Ru2VSi (P4/mmm), Cr-for-vanadium substitution (Cr_V), 1 out of 8 by DFT-PBEsol -> spin polarisation near the Fermi level 28.31 %, largest spin moment on one atom 2.566 μB
Ru2LaSiP (Fmm2) by SOGGA -> density of states within about 0.4 eV of the Fermi level 0.423 states/eV per atom
PtCuSb (F-43m), (110)-oriented surface, film 10.7 angstroms in thickness by DFT-PBEsol -> work function 4.77 eV
BaPt2Al2 (P4/nmm) by DFT-r2SCAN -> lattice constant a 4.477 Å, lattice constant c 10.50 Å
spinel Ni2GeO4, Se-for-Ni substitution (Se_Ni), 1 out of 8 by PBEsol+DMFT -> largest lasting moment of a d shell in the paramagnet 1.889 μB, largest instantaneous moment of a d shell 1.920 μB
Mo5Nb3 (Im-3m), neutral vacancy on the Mo sublattice (V_Mo) (next to 2 Mo and 6 Nb), 32 atoms per supercell by PBEsol+DMFT -> largest lasting moment of a d shell in the paramagnet 0.096 μB, largest instantaneous moment of a d shell 1.783 μB
NiRbBr3 (P6_3/mmc), (10-10)-oriented surface, film 12.5 angstroms in thickness by DFT-HSE06 (remark: not the ground state) -> ionization potential 6.20 eV
Al2Cu2SSe3 (C2), Co-for-Cu substitution (Co_Cu), doped with 12.5% cobalt by DFT-r2SCAN -> net spin moment of the cell 2 μB, largest spin moment on one atom 1.804 μB
Co6FeP4 (P-6m2), Pt-for-Co substitution (Pt_Co) (4-fold site), 1 out of 18 by DFT (LDA) (remark: not the ground state; doubtful: it includes the strain energy of another functional's geometry) -> substitution energy 1.17 eV
Cs3SO4F (P-43m), neutral O self-interstitial (O_i), 36 atoms per supercell by DFT-r2SCAN (remark: doubtful: differences from other cells or methods may come from unequal k-meshes, smearings or other settings) -> largest spin moment on one atom 1.545 μB
Pd9Cr2Sb (P4/mmm), neutral interstitial C (C_i), 24 atoms per supercell by MS-PBEl -> density of states within about 0.4 eV of the Fermi level 0.746 states/eV per atom, spin polarisation near the Fermi level 49.26 %, net spin moment of the cell 13.83 μB, largest spin moment on one atom 3.471 μB
HfMnO4 (P2/c) by DFT-r2SCAN (remark: not the ground state) -> volume 10.2 Å³ per atom
Pt7Cu2 (P-31m) by DFT-r2SCAN -> lattice constant a 4.740 Å, lattice constant c 6.741 Å
TiZrSi (P31m), neutral vacancy on the Zr sublattice (V_Zr), 27 atoms per supercell by r2SCAN-L -> density of states within about 0.4 eV of the Fermi level 0.827 states/eV per atom
Bi2TiZr6 (P31m), neutral vacancy on the Bi sublattice (V_Bi), relative to the pure elements, supercell of 27 atoms by DFT-HSE06 (remark: doubtful: it includes the strain energy of another functional's geometry) -> defect formation energy 3.71 eV
SnTi6ZrSi3 (R3m) by PET-OMAD-S (machine-learned potential) -> transverse speed of sound in a polycrystal 3.313 km/s, elastic Debye temperature 435.0 K
Ti8AlC4 (C2/m), neutral C interstitial, 26-atom cell by DFT-r2SCAN -> density of states within about 0.4 eV of the Fermi level 0.506 states/eV per atom
Sr2CuP2O8 (C2/m), neutral O interstitial, 26-atom cell by DFT-r2SCAN (remark: not the ground state) -> net spin moment of the cell 2 μB, largest spin moment on one atom 0.708 μB
Ti2As (Pnma), (001) surface, 4.1 Å film by DFT-r2SCAN -> density of states within about 0.2 eV of the Fermi level 1.234 states/eV per atom
Ru3RhAl4 (I4/mmm), (100) surface, 10.5 Å film by r2SCAN+D3(BJ) (remark: doubtful) -> density of states within about 0.2 eV of the Fermi level 0.651 states/eV per atom
CoTi5 (P6_3/mmc), neutral vacancy on the Ti sublattice (V_Ti) (12-fold site), 36 atoms per supercell by r2SCAN+rVV10 (remark: doubtful: the average over energy may be far from the value at the Fermi level itself, and can even change the other way) -> density of states within about 0.4 eV of the Fermi level 1.124 states/eV per atom
PtY3Mg3Si2 (P31m), As-for-Si substitution (As_Si), 1 out of 12 by DFT-HSE06 -> substitution energy -1.43 eV
ordered Sn0.75Si0.25O2 (P2/m) by DFT-PBEsol -> highest zone-centre vibration of the computed cell 834.5 cm⁻¹
Pb2Lu (I4/mmm), (101)-oriented surface, film 10.9 angstroms in thickness by PET-MAD-S 1.6 (machine-learned potential) -> surface energy 0.61 J/m²